Computed values

monoclinic Sc2AlGaSiO8 (Cm, no. 8) by PBEsol0 (remark: doubtful: it includes the strain energy of another functional's geometry) → formation energy referenced to the C2/m phases of Sc2Ga2SiO8 and Sc2Al2SiO8 2.758 meV per atom